Simulation summary

Task: estimate the r2SCAN+rVV10 result for the (001) facet of monoclinic thallium bismuth fluoride TlBiF4 in P21/m, #11.
Answer: surface energy 0.28 J/m2

Task: estimate the r2SCAN result for the (112) facet of triclinic TiZn16Ge15As8P24 in P1, #1.
Answer: surface energy 0.84 J/m2

Q: What does r2SCAN give for the (20-23) surface of InZr4N3 in P63/mmc?
A: The surface energy is 1.90 J/m2.

Task: estimate the r2SCAN result for the (110) facet of cubic lanthanum copper ruthenium oxide LaCu3Ru4O12 in Im-3, #204.
Answer: surface energy 1.55 J/m2

Q: What does r2SCAN give for the (001) facet of triclinic copper(II) tungstate?
A: The surface energy is 0.43 J/m2.

Q: What does r2SCAN give for the (111) surface of Hf2Pd2In in P4/mbm?
A: The surface energy is 1.67 J/m2.

Task: estimate the r2SCAN result for the (100) facet of cubic cerium iridium silicide CeIrSi in P213, #198.
Answer: surface energy 1.53 J/m2

Q: What does r2SCAN give for the (101) facet of orthorhombic perovskite lanthanum gallate (remark: perhaps lowered by a distortion)?
A: The surface energy is 1.41 J/m2.

Task: estimate the r2SCAN+rVV10 result for the (111) facet of cubic hafnium vanadium nitride Hf3V3N in Fd-3m, #227.
Answer: surface energy 2.36 J/m2

Task: estimate the PBEsol result for the (101) facet of orthorhombic Ca-Rh-Bi compound CaRhBi in Pnma, #62.
Answer: surface energy 0.81 J/m2

Task: estimate the r2SCAN result for the (21-30) facet of hexagonal YGaO3 in P63cm, #185.
Answer: surface energy 1.02 J/m2

Q: What does r2SCAN give for the (10-13) facet of hexagonal Ti-Zn-Ga compound Ti6ZnGa in P-6m2, #187?
A: The surface energy is 1.62 J/m2.

Q: What does r2SCAN give for the (111) facet of tetragonal titanium niobium germanide Ti2NbGe2 in P4/mbm, #127?
A: The surface energy is 2.01 J/m2.

Q: What does r2SCAN give for the (210) facet of cubic RuTeSe in P213, #198?
A: The surface energy is 1.23 J/m2.

Task: estimate the r2SCAN result for the (211) surface of TiW3 in Fm-3m.
Answer: surface energy 3.37 J/m2

Q: What does r2SCAN give for the (11-21) facet of trigonal Ga3SiCN3 in P3m1, #156 (remark: may be polar)?
A: The surface energy is 2.52 J/m2.

Q: What does r2SCAN+rVV10 give for the (211) facet of tetragonal ordered Hf2In2.5Al0.5 in P4/m, #83?
A: The surface energy is 1.47 J/m2.

Q: What does r2SCAN give for the (001) surface of Zr8Pd3In in P4/mmm?
A: The surface energy is 1.50 J/m2.

Q: What does r2SCAN give for the (100) facet of orthorhombic strontium tin arsenide Sr5Sn2As6 in Pbam, #55 (remark: may be polar)?
A: The surface energy is 0.63 J/m2.

Q: What does r2SCAN give for the (10-14) facet of rhombohedral Hf-Mn-Ir compound Hf2Mn3Ir in R-3m, #166?
A: The surface energy is 2.30 J/m2.

Q: What does r2SCAN give for the (10-10) surface of Ta8Sn in R-3?
A: The surface energy is 2.37 J/m2.

Task: estimate the r2SCAN result for the (130) facet of orthorhombic Nb-Zn compound NbZn5 in Cmmm, #65.
Answer: surface energy 1.48 J/m2

Q: What does r2SCAN+U give for the (20-1) facet of monoclinic Sr15Co8SnNb8O48 in C2, #5 (without spin polarization)?
A: The surface energy is 1.30 J/m2.

Q: What does PBEsol give for the (113) surface of Y2NiGaSn5 in Amm2 (no spin)?
A: The surface energy is 0.93 J/m2.

Task: estimate the r2SCAN result for the (10-4) surface of Li3BN2 in P21/c.
Answer: surface energy 0.78 J/m2

Task: estimate the r2SCAN result for the (112) facet of tetragonal cadmium indium tin nitride CdIn2SnN4 in I-42m, #121.
Answer: surface energy 1.73 J/m2

Q: What does r2SCAN give for the (110) surface of Ca7Ge3N2 in Cmmm?
A: The surface energy is 0.67 J/m2.

Q: What does r2SCAN give for the (131) surface of TaMoB in Cmcm?
A: The surface energy is 3.39 J/m2.

Q: What does r2SCAN give for the (302) facet of monoclinic strontium platinum arsenide SrPt2As2 in P21/c, #14?
A: The surface energy is 0.68 J/m2.

Task: estimate the r2SCAN+rVV10 result for the (001) facet of tetragonal magnesium ruthenium antimonide MgRuSb in P4/nmm, #129.
Answer: surface energy 0.80 J/m2

Task: estimate the r2SCAN+rVV10 result for the (103) facet of tetragonal magnesium beryllium tin arsenide MgBeSn2As4 in I-4, #82 (remark: may be polar).
Answer: surface energy 0.90 J/m2

Q: What does r2SCAN give for the (310) facet of titania(H)?
A: The surface energy is 0.56 J/m2.
In experiments on TiO2 (rutile, P42/mnm), the mean surface energy is 2.2 J/m² (anhydrous surface).